Computed values

| Compound | Space group | System | Theory | Remark | Result |
|---|---|---|---|---|---|
| cubic La3GaO | Pm-3m, No. 221 | - | WC | - | density of states within about 0.4 eV of the Fermi energy 0.688 states/eV per atom |
| monoclinic HfTiV2Se8 | C2/m, No. 12 | - | vdW-DF-cx | - | density of states within about 0.4 eV of the Fermi energy 0.543 states/eV per atom; spin polarization P close to the Fermi level 62.80 %; highest spin moment of any atom 1.295 Bohr magnetons |
| monoclinic Ru2NiCu | P2/m, No. 10 | palladium substituting for nickel, site fraction 1/8 | PBEsol | - | density of states within about 0.4 eV of the Fermi energy 1.260 states/eV per atom |
| hexagonal ZrWN2 | P-6m2, No. 187 | oxygen substituting for nitrogen (next to 2 W and 3 Zr), site fraction 1/16 | HSE06 | - | density of states within about 0.4 eV of the Fermi energy 0.298 states/eV per atom |
| Nb2Ti3C5 | C2/m | neutral H interstitial, 30-atom cell | HSE06 | - | density of states within about 0.4 eV of the Fermi energy 0.232 states/eV per atom |
| tetragonal Hf2Ni2Sn | P4_2/mnm, No. 136 | (100) face, 7.0 Å thin film | HSE06 | - | density of states within about 0.4 eV of the Fermi energy 0.508 states/eV per atom |
| tetragonal Sc2HfZr4Ti | P4/mmm, No. 123 | - | r²SCAN+D3(BJ)-ATM | - | density of states within about 0.4 eV of the Fermi energy 1.385 states/eV per atom |
| C15 TaV2 | Fd-3m | Sb substituting for Ta, 1 in 8 | HSE06 | - | density of states within about 0.4 eV of the Fermi energy 0.842 states/eV per atom |
| monoclinic W3Mo8 | C2/m, No. 12 | - | r²SCAN | - | density of states within about 0.4 eV of the Fermi energy 0.545 states/eV per atom |
| tetragonal W3Mo | I4/mmm, No. 139 | neutral vacancy on the molybdenum sublattice, 32-atom supercell | r²SCAN | - | density of states within about 0.4 eV of the Fermi energy 0.497 states/eV per atom |
| tetragonal YAu2Al4Si | P4/nmm, No. 129 | indium substituting for gold (5-fold site), site fraction 1/8 | vdW-DF-cx | - | density of states within about 0.4 eV of the Fermi energy 0.253 states/eV per atom |
| Hf2TiNi4Ge4 | Immm | - | r²SCAN | - | density of states within about 0.4 eV of the Fermi energy 0.407 states/eV per atom |
| HfTi4N4 | I4/m | neutral Ti-on-Hf antisite, 36-atom cell | WC | - | density of states within about 0.4 eV of the Fermi energy 0.473 states/eV per atom |
| tetragonal Y2MnNi4P3 | P-4m2, No. 115 | rhenium substituting for manganese, site fraction 1/4 | HSE12s | - | density of states within about 0.4 eV of the Fermi energy 0.322 states/eV per atom; spin polarization P close to the Fermi level 2.63 %; net magnetic moment of the simulation cell (spin only) 20.26 Bohr magnetons; highest spin moment of any atom 4.337 Bohr magnetons |
| monoclinic Sc3FeSi3 | C2/m, No. 12 | - | optB88-vdW | - | density of states within about 0.4 eV of the Fermi energy 0.675 states/eV per atom |
| Co2Cu3AgAl4 | Amm2 | - | r²SCAN | - | density of states within about 0.4 eV of the Fermi energy 0.455 states/eV per atom; spin polarization P close to the Fermi level -26.88 %; highest spin moment of any atom 1.930 Bohr magnetons |
| tetragonal YPd5Ga | P4/mmm, No. 123 | neutral interstitial gallium, 28-atom supercell | HSE06 | - | density of states within about 0.4 eV of the Fermi energy 0.173 states/eV per atom |
| monoclinic Y3Pt2Ni | P2_1/m, No. 11 | strontium substituting for yttrium (next to 1 Ni and 6 Pt), site fraction 1/12 | r²SCAN | - | density of states within about 0.4 eV of the Fermi energy 0.604 states/eV per atom |
| orthorhombic V2W3CN4 | Amm2, No. 38 | - | HSE06 | - | density of states within about 0.4 eV of the Fermi energy 0.302 states/eV per atom |
| Sc3HfAl8 | R3m | - | HSEsol | - | density of states within about 0.4 eV of the Fermi energy 0.370 states/eV per atom |
| hexagonal Zr5Ge4 | P6_3/mcm, No. 193 | hafnium substituting for zirconium (7-fold site), site fraction 1/20 | HSE06 | - | density of states within about 0.4 eV of the Fermi energy 0.390 states/eV per atom |
| MgRh2 | Fd-3m | - | PBEsol | - | density of states within about 0.4 eV of the Fermi energy 1.047 states/eV per atom |
| trigonal La3Cu8Zn | P3m1, No. 156 | neutral lanthanum on the copper site (next to 6 Cu and 6 La), 36-atom supercell | r²SCAN+SOC | - | density of states within about 0.4 eV of the Fermi energy 0.531 states/eV per atom |
| tetragonal MoSi | P4/nmm, No. 129 | neutral boron in an interstitial position, 32-atom supercell | r²SCAN+SOC | - | density of states within about 0.4 eV of the Fermi energy 0.351 states/eV per atom |
| trigonal HfZrC | P3m1, No. 156 | neutral vacancy on the carbon sublattice, 27-atom supercell | PBEsol | - | density of states within about 0.4 eV of the Fermi energy 0.819 states/eV per atom |
| rhombohedral Ga2Al3N4P | R3m, No. 160 | carbon substituting for nitrogen (site 3 of 4), site fraction 1/12 | r²SCAN+D4+SOC | - | density of states within about 0.4 eV of the Fermi energy 0.041 states/eV per atom |
| monoclinic YIn2SnSe4 | P2/m, No. 10 | neutral selenium on the tin site, 32-atom supercell | r²SCAN | doubtful: the cell's symmetry or starting geometry may have kept it from a lower structure | density of states within about 0.4 eV of the Fermi energy 0.232 states/eV per atom |
| hexagonal Y5Si3 | P6_3/mcm, No. 193 | arsenic substituting for silicon, site fraction 1/12 | v2-sregTM | - | density of states within about 0.4 eV of the Fermi energy 0.639 states/eV per atom |
| tetragonal Y2Ge2Bi | P4/mbm, No. 127 | antimony substituting for bismuth, site fraction 1/6 | PBEsol | - | density of states within about 0.4 eV of the Fermi energy 0.577 states/eV per atom |
| rhombohedral Y2Rh3Au | R-3m, No. 166 | palladium substituting for gold, site fraction 1/4 | SG4 | - | density of states within about 0.4 eV of the Fermi energy 0.808 states/eV per atom |
| monoclinic Au3GaAl2 | P2_1/m, No. 11 | neutral gallium on the aluminum site (8-fold site), 24-atom supercell | HSE06 | - | density of states within about 0.4 eV of the Fermi energy 0.229 states/eV per atom |
| monoclinic ZrAg5 | C2/m, No. 12 | - | SOGGA11 | - | density of states within about 0.4 eV of the Fermi energy 0.448 states/eV per atom |